Computed values

With ωB97M-V/SMD//B3LYP-D4, we obtain for Sn-O scission by HOAc (aqueous, SnO2 modeled as the cluster Sn(OH)3-OSn(OH)3) (pathway with the entering group first bound to the metal, at 1 M etchant with 3 more explicit waters) (remark: this method missed its lab check; the metal has fewer neighbors than in many solids, so may react far more easily than its film; the metal may hold too few waters; ωB97M-V's barriers on metals are below measured ones; forms with a further bridge, which can be much lower, were left out) a gas-phase electronic part of the Gibbs energy barrier at 25 °C of 4.9 kJ/mol, a continuum solvation part of the Gibbs energy barrier at 25 °C of 44.3 kJ/mol, a zero-point part of the Gibbs energy barrier at 25 °C of -2.0 kJ/mol, a thermal enthalpy part of the Gibbs energy barrier at 25 °C of -2.0 kJ/mol and an entropic (-TΔS) part of the Gibbs energy barrier at 25 °C of 4.1 kJ/mol.
Calculations on acidic Si–O hydrolysis (cluster: SiF3-OSiF3, model for: SiO2, etchant: aq. H3O⁺) (3 additional explicit water molecules, 1 M etchant, associative mechanism) with ωB97M-V/SMD//B3LYP-D4 (remark: this method missed its lab check; probably too high, as the hydronium must stay beside the bond) yield a gas-phase electronic part of the Gibbs energy barrier at 25 °C of 134.5 kJ/mol, a continuum solvation part of the Gibbs energy barrier at 25 °C of -132.7 kJ/mol, a zero-point part of the Gibbs energy barrier at 25 °C of 4.5 kJ/mol, a thermal enthalpy part of the Gibbs energy barrier at 25 °C of -5.6 kJ/mol and an entropic (-TΔS) part of the Gibbs energy barrier at 25 °C of 65.7 kJ/mol.
Calculations on the aqueous reaction Si(NH2)2(OH)-NH2 + OH⁻ (Si–N scission, SiN_x cluster model) (3 additional explicit water molecules, 1 M etchant, associative mechanism) with ωB97M-V/SMD//B3LYP-D4 (remark: this method missed its lab check; ωB97M-V's Si-N barriers are far below those from measured etch rates) yield a gas-phase electronic part of the Gibbs energy barrier at 25 °C of -48.4 kJ/mol, a continuum solvation part of the Gibbs energy barrier at 25 °C of 35.3 kJ/mol, a zero-point part of the Gibbs energy barrier at 25 °C of 18.9 kJ/mol, a thermal enthalpy part of the Gibbs energy barrier at 25 °C of -5.8 kJ/mol and an entropic (-TΔS) part of the Gibbs energy barrier at 25 °C of 64.1 kJ/mol.
With ωB97M-V/SMD//B3LYP-D4, we obtain for H3PO4-promoted Si–N hydrolysis of the silicon nitride model cluster Si(NH2)2(OH)-N(SiH3)2 in water (3 additional explicit water molecules, 1 M etchant, associative mechanism) (remark: this method missed its lab check; probably overstates the barrier, as another protonated group would leave first; ωB97M-V's Si-N barriers are far below those from measured etch rates) a gas-phase electronic part of the Gibbs energy barrier at 25 °C of 137.0 kJ/mol, a continuum solvation part of the Gibbs energy barrier at 25 °C of -79.4 kJ/mol, a zero-point part of the Gibbs energy barrier at 25 °C of -0.1 kJ/mol, a thermal enthalpy part of the Gibbs energy barrier at 25 °C of -1.3 kJ/mol and an entropic (-TΔS) part of the Gibbs energy barrier at 25 °C of 2.3 kJ/mol.
Calculations on the aqueous reaction Si(NH2)2(OH)-NHSiH3 + NH2O⁻ (Si–N scission, SiN_x cluster model) (3 additional explicit water molecules, 1 M etchant, associative mechanism) with ωB97M-V/SMD//B3LYP-D4 (remark: this method missed its lab check; ωB97M-V's Si-N barriers are far below those from measured etch rates) yield a gas-phase electronic part of the Gibbs energy barrier at 25 °C of 66.2 kJ/mol, a continuum solvation part of the Gibbs energy barrier at 25 °C of -8.0 kJ/mol, a zero-point part of the Gibbs energy barrier at 25 °C of -6.1 kJ/mol, a thermal enthalpy part of the Gibbs energy barrier at 25 °C of -4.8 kJ/mol and an entropic (-TΔS) part of the Gibbs energy barrier at 25 °C of 12.7 kJ/mol.
With ωB97M-V/SMD//B3LYP-D4, we obtain for aqueous hydrolysis of the Si–O bond in the Sn silicate model cluster Si(OH)3-OSn(OH)3 with the assistance of H3PO4 (3 additional explicit water molecules, 1 M etchant, associative mechanism) (remark: this method missed its lab check; the metal has fewer neighbors than in many solids, so may react far more easily than its film; the metal may hold too few waters; forms with a further bridge, which can be much lower, were left out) a gas-phase electronic part of the Gibbs energy barrier at 25 °C of 139.3 kJ/mol, a continuum solvation part of the Gibbs energy barrier at 25 °C of -90.5 kJ/mol, a zero-point part of the Gibbs energy barrier at 25 °C of 6.4 kJ/mol, a thermal enthalpy part of the Gibbs energy barrier at 25 °C of -3.1 kJ/mol and an entropic (-TΔS) part of the Gibbs energy barrier at 25 °C of 7.2 kJ/mol.
With ωB97M-V/SMD//B3LYP-D4, we obtain for the wet-etch step in which H2PO4⁻(aq) cleaves the Zn-O bond of Zn(OH)(H2O)2-OZn(OH)(H2O)2 (a cluster standing in for IGZO, ITO or another oxide of In, Ga, Zn or Sn) (pathway with the entering group first bound to the metal, at 1 M etchant with 3 more explicit waters) (remark: this method missed its lab check; the metal has fewer neighbors than in many solids, so may react far more easily than its film; the metal may hold too few waters; ωB97M-V's barriers on metals are below measured ones; forms with a further bridge, which can be much lower, were left out) a gas-phase electronic part of the Gibbs energy barrier at 25 °C of 19.5 kJ/mol, a continuum solvation part of the Gibbs energy barrier at 25 °C of 8.3 kJ/mol, a zero-point part of the Gibbs energy barrier at 25 °C of -1.8 kJ/mol, a thermal enthalpy part of the Gibbs energy barrier at 25 °C of -3.3 kJ/mol and an entropic (-TΔS) part of the Gibbs energy barrier at 25 °C of 5.9 kJ/mol.
Calculations on the aqueous cleavage of the Si-O bond of SiH2(SiH3)-OH (a cluster model of silicon) by HF (3 further explicit waters, etchant at 1 mol/L, associative path) with ωB97M-V/SMD//B3LYP-D4 (remark: this method missed its lab check) yield a gas-phase electronic part of the Gibbs energy barrier at 25 °C of 50.4 kJ/mol, a continuum solvation part of the Gibbs energy barrier at 25 °C of -51.1 kJ/mol, a zero-point part of the Gibbs energy barrier at 25 °C of 9.6 kJ/mol, a thermal enthalpy part of the Gibbs energy barrier at 25 °C of -1.4 kJ/mol and an entropic (-TΔS) part of the Gibbs energy barrier at 25 °C of 49.9 kJ/mol.
With ωB97M-V/SMD//B3LYP-D4, we obtain for the aqueous-phase reaction in which H2O2 oxidizes the Si-H bond of a Si(GeH3)3-H cluster used to model SiGe (with 3 extra water molecules treated explicitly, 1 mol L⁻¹ etchant, oxidation via a multistep mechanism) (remark: this method missed its lab check) a gas-phase electronic part of the Gibbs energy barrier at 25 °C of 67.3 kJ/mol, a continuum solvation part of the Gibbs energy barrier at 25 °C of 32.2 kJ/mol, a zero-point part of the Gibbs energy barrier at 25 °C of -5.3 kJ/mol, a thermal enthalpy part of the Gibbs energy barrier at 25 °C of 1.8 kJ/mol and an entropic (-TΔS) part of the Gibbs energy barrier at 25 °C of 50.3 kJ/mol.
Calculations on the cleavage of the B–O bond of [B(OH)3-OSiH3]⁻ (a cluster model for borosilicate glass) by HF2⁻ in water (3 additional explicit water molecules, 1 M etchant, dissociative pathway) with ωB97M-V/SMD//B3LYP-D4 (remark: this method missed its lab check; continuum solvation is poor at so high a charge) yield a gas-phase electronic part of the Gibbs energy barrier at 25 °C of 186.1 kJ/mol, a continuum solvation part of the Gibbs energy barrier at 25 °C of -206.6 kJ/mol, a zero-point part of the Gibbs energy barrier at 25 °C of 7.9 kJ/mol, a thermal enthalpy part of the Gibbs energy barrier at 25 °C of -1.6 kJ/mol and an entropic (-TΔS) part of the Gibbs energy barrier at 25 °C of 56.0 kJ/mol.
With ωB97M-V/SMD//B3LYP-D4, we obtain for aqueous Si–N bond cleavage by HF and H3O⁺ at a Si(OH)-NH corner site of the Si4(NH)6 cage model of silicon nitride (other corners H-terminated) (1 M pre-complexed etchant, +3 explicit H2O, direct reaction, no adduct formed) (remark: this method missed its lab check; ωB97M-V's Si-N barriers are far below those from measured etch rates) a gas-phase electronic part of the Gibbs energy barrier at 25 °C of 10.5 kJ/mol, a continuum solvation part of the Gibbs energy barrier at 25 °C of -2.4 kJ/mol, a zero-point part of the Gibbs energy barrier at 25 °C of 3.0 kJ/mol, a thermal enthalpy part of the Gibbs energy barrier at 25 °C of 0.6 kJ/mol and an entropic (-TΔS) part of the Gibbs energy barrier at 25 °C of -0.2 kJ/mol.
With ωB97M-V/SMD//B3LYP-D4, we obtain for Si-Si bond cleavage in SiH(SiH3)(OH)-SiH3 (a cluster model of silicon) by OH⁻ in aqueous solution (3 additional explicit water molecules, 1 M etchant, associative mechanism) (remark: this method missed its lab check) a gas-phase electronic part of the Gibbs energy barrier at 25 °C of 29.9 kJ/mol, a continuum solvation part of the Gibbs energy barrier at 25 °C of 6.7 kJ/mol, a zero-point part of the Gibbs energy barrier at 25 °C of 2.5 kJ/mol, a thermal enthalpy part of the Gibbs energy barrier at 25 °C of -5.5 kJ/mol and an entropic (-TΔS) part of the Gibbs energy barrier at 25 °C of 15.3 kJ/mol.
Calculations on the aqueous etch step in which HF and H3O⁺ together break the Si-O bond of the Al-silicate cluster Si(OH)3-OAl(OH)2(H2O) (with 3 extra water molecules treated explicitly, 1 mol L⁻¹ preassembled etchant, via an associative pathway) with ωB97M-V/SMD//B3LYP-D4 (remark: this method missed its lab check; the metal has fewer neighbors than in many solids, so may react far more easily than its film; the metal may hold too few waters; forms with a further bridge, which can be much lower, were left out) yield a gas-phase electronic part of the Gibbs energy barrier at 25 °C of 36.0 kJ/mol, a continuum solvation part of the Gibbs energy barrier at 25 °C of 26.4 kJ/mol, a zero-point part of the Gibbs energy barrier at 25 °C of -4.1 kJ/mol, a thermal enthalpy part of the Gibbs energy barrier at 25 °C of -3.7 kJ/mol and an entropic (-TΔS) part of the Gibbs energy barrier at 25 °C of 7.0 kJ/mol.
Calculations on the aqueous cleavage of the Si-F bond of Si(OSiH3)(OH)2-F (a cluster model of fluorinated SiO2) by acid hydrolysis with H3O⁺ (3 further explicit waters, etchant at 1 mol/L, associative path) with ωB97M-V/SMD//B3LYP-D4 (remark: this method missed its lab check; probably too high, as the hydronium must stay beside the bond) yield a gas-phase electronic part of the Gibbs energy barrier at 25 °C of 87.2 kJ/mol, a continuum solvation part of the Gibbs energy barrier at 25 °C of -52.1 kJ/mol, a zero-point part of the Gibbs energy barrier at 25 °C of 7.5 kJ/mol, a thermal enthalpy part of the Gibbs energy barrier at 25 °C of -7.2 kJ/mol and an entropic (-TΔS) part of the Gibbs energy barrier at 25 °C of 66.0 kJ/mol.
Calculations on the wet chemical oxidation of the Ge-Si bond in SiGe (cluster model Ge(GeH3)(SiH3)(OH)-SiH3) by HO2⁻ in water (with 3 extra water molecules treated explicitly, 1 mol L⁻¹ etchant, oxidation via a multistep mechanism) with ωB97M-V/SMD//B3LYP-D4 (remark: this method missed its lab check; ωB97M-V's barriers for Ge and SiGe are far above those from measured etch rates) yield a gas-phase electronic part of the Gibbs energy barrier at 25 °C of 63.8 kJ/mol, a continuum solvation part of the Gibbs energy barrier at 25 °C of -10.1 kJ/mol, a zero-point part of the Gibbs energy barrier at 25 °C of -7.1 kJ/mol, a thermal enthalpy part of the Gibbs energy barrier at 25 °C of 0.8 kJ/mol and an entropic (-TΔS) part of the Gibbs energy barrier at 25 °C of -2.1 kJ/mol.
Calculations on HCl attack on a GeF3-OSiH3 cluster representing oxidized SiGe with Ge–O bond rupture in aqueous medium (with 3 extra water molecules treated explicitly, 1 mol L⁻¹ preassembled etchant, via an associative pathway) with ωB97M-V/SMD//B3LYP-D4 (remark: this method missed its lab check) yield a gas-phase electronic part of the Gibbs energy barrier at 25 °C of 0.3 kJ/mol, a continuum solvation part of the Gibbs energy barrier at 25 °C of 41.6 kJ/mol, a zero-point part of the Gibbs energy barrier at 25 °C of -3.1 kJ/mol, a thermal enthalpy part of the Gibbs energy barrier at 25 °C of -1.3 kJ/mol and an entropic (-TΔS) part of the Gibbs energy barrier at 25 °C of 1.0 kJ/mol.
With ωB97M-V/SMD//B3LYP-D4, we obtain for the aqueous reaction Si(NH2)3-NH2 + H2PO4⁻ (Si–N scission, SiN_x cluster model) (3 additional explicit water molecules, 1 M etchant, associative mechanism) (remark: this method missed its lab check; ωB97M-V's Si-N barriers are far below those from measured etch rates) a gas-phase electronic part of the Gibbs energy barrier at 25 °C of -31.6 kJ/mol, a continuum solvation part of the Gibbs energy barrier at 25 °C of -4.0 kJ/mol, a zero-point part of the Gibbs energy barrier at 25 °C of 15.5 kJ/mol, a thermal enthalpy part of the Gibbs energy barrier at 25 °C of -0.8 kJ/mol and an entropic (-TΔS) part of the Gibbs energy barrier at 25 °C of 52.0 kJ/mol.
With ωB97M-V/SMD//B3LYP-D4, we obtain for H2O2-driven In–P bond oxidation involving H3O⁺ in aqueous medium for a cluster mimicking InP (In(OH)2(H2O)-PH2) (multi-step oxidation pathway, 3 extra explicit waters, 1 mol L⁻¹ pre-associated etchant) (remark: this method missed its lab check; probably too high, as this functional overestimates saddles with a long O-O bond; the metal has fewer neighbors than in many solids, so may react far more easily than its film; the metal may hold too few waters; ωB97M-V's barriers on metals are below measured ones) a gas-phase electronic part of the Gibbs energy barrier at 25 °C of 182.5 kJ/mol, a continuum solvation part of the Gibbs energy barrier at 25 °C of -55.7 kJ/mol, a zero-point part of the Gibbs energy barrier at 25 °C of -10.0 kJ/mol, a thermal enthalpy part of the Gibbs energy barrier at 25 °C of 0.9 kJ/mol and an entropic (-TΔS) part of the Gibbs energy barrier at 25 °C of -1.2 kJ/mol.
Calculations on the aqueous cleavage of the Ge-H bond of Ge(GeH3)2F-H (a cluster model of germanium) by HF (3 further explicit waters, etchant at 1 mol/L, associative path) with ωB97M-V/SMD//B3LYP-D4 (remark: this method missed its lab check; ωB97M-V's barriers for Ge and SiGe are far above those from measured etch rates) yield a gas-phase electronic part of the Gibbs energy barrier at 25 °C of 106.9 kJ/mol, a continuum solvation part of the Gibbs energy barrier at 25 °C of -26.3 kJ/mol, a zero-point part of the Gibbs energy barrier at 25 °C of -7.0 kJ/mol, a thermal enthalpy part of the Gibbs energy barrier at 25 °C of 2.7 kJ/mol and an entropic (-TΔS) part of the Gibbs energy barrier at 25 °C of 45.9 kJ/mol.
Calculations on the aqueous cleavage of the Si-Ge bond of Si(GeH3)3-GeH3 (a cluster model of SiGe) by water (3 further explicit waters, in pure water, direct path with no adduct) with ωB97M-V/SMD//B3LYP-D4 (remark: this method missed its lab check; rough, as its top isn't a saddle; ωB97M-V's barriers for Ge and SiGe are far above those from measured etch rates) yield a gas-phase electronic part of the Gibbs energy barrier at 25 °C of 276.7 kJ/mol, a continuum solvation part of the Gibbs energy barrier at 25 °C of -179.4 kJ/mol, a zero-point part of the Gibbs energy barrier at 25 °C of -3.3 kJ/mol, a thermal enthalpy part of the Gibbs energy barrier at 25 °C of 1.7 kJ/mol and an entropic (-TΔS) part of the Gibbs energy barrier at 25 °C of 40.8 kJ/mol.
With ωB97M-V/SMD//B3LYP-D4, we obtain for Si–C bond cleavage in Si(OH)F2-CH2SiH3 (SiC or SiCO cluster model) via acid hydrolysis with H3O⁺ in water (3 additional explicit water molecules, 1 M etchant, associative mechanism) (remark: this method missed its lab check; probably too high, as the hydronium must stay beside the bond) a gas-phase electronic part of the Gibbs energy barrier at 25 °C of 145.7 kJ/mol, a continuum solvation part of the Gibbs energy barrier at 25 °C of -25.4 kJ/mol, a zero-point part of the Gibbs energy barrier at 25 °C of 6.3 kJ/mol, a thermal enthalpy part of the Gibbs energy barrier at 25 °C of -7.2 kJ/mol and an entropic (-TΔS) part of the Gibbs energy barrier at 25 °C of 68.8 kJ/mol.
With ωB97M-V/SMD//B3LYP-D4, we obtain for the GeH(GeH3)(OH)-H + HO2⁻ reaction (aqueous Ge–H oxidation, Ge cluster model) (with 3 extra water molecules treated explicitly, 1 mol L⁻¹ etchant, oxidation via a multistep mechanism) (remark: this method missed its lab check; probably too high, as this functional overestimates saddles with a long O-O bond; ωB97M-V's barriers for Ge and SiGe are far above those from measured etch rates) a gas-phase electronic part of the Gibbs energy barrier at 25 °C of -5.1 kJ/mol, a continuum solvation part of the Gibbs energy barrier at 25 °C of 68.3 kJ/mol, a zero-point part of the Gibbs energy barrier at 25 °C of -0.2 kJ/mol, a thermal enthalpy part of the Gibbs energy barrier at 25 °C of 2.5 kJ/mol and an entropic (-TΔS) part of the Gibbs energy barrier at 25 °C of 46.7 kJ/mol.
With ωB97M-V/SMD//B3LYP-D4, we obtain for the aqueous cleavage of the Hf-O bond of Hf(OH)3-OTi(OH)3 (a cluster model of doped or mixed HfO2) by HCl (via initial addition of the incoming ligand to the metal, 1 M etchant as a preformed complex, 3 added explicit waters) (remark: this method missed its lab check; the metal has fewer neighbors than in many solids, so may react far more easily than its film; the metal may hold too few waters; ωB97M-V's barriers on metals are below measured ones; forms with a further bridge, which can be much lower, were left out) a gas-phase electronic part of the Gibbs energy barrier at 25 °C of 33.5 kJ/mol, a continuum solvation part of the Gibbs energy barrier at 25 °C of 41.6 kJ/mol, a zero-point part of the Gibbs energy barrier at 25 °C of 1.1 kJ/mol, a thermal enthalpy part of the Gibbs energy barrier at 25 °C of -3.8 kJ/mol and an entropic (-TΔS) part of the Gibbs energy barrier at 25 °C of 7.6 kJ/mol.
With ωB97M-V/SMD//B3LYP-D4, we obtain for the aqueous reaction of water with the Sc2O3 model cluster Sc(OH)F(H2O)-OSc(OH)2(H2O) that breaks the Sc–O bond (hydrolyzed in pure water, 3 more waters included explicitly) (remark: this method missed its lab check; the metal has fewer neighbors than in many solids, so may react far more easily than its film; the metal may hold too few waters; ωB97M-V's barriers on metals are below measured ones; forms with a further bridge, which can be much lower, were left out) a gas-phase electronic part of the Gibbs energy barrier at 25 °C of 57.3 kJ/mol, a continuum solvation part of the Gibbs energy barrier at 25 °C of -5.7 kJ/mol, a zero-point part of the Gibbs energy barrier at 25 °C of -4.8 kJ/mol, a thermal enthalpy part of the Gibbs energy barrier at 25 °C of -1.9 kJ/mol and an entropic (-TΔS) part of the Gibbs energy barrier at 25 °C of 2.7 kJ/mol.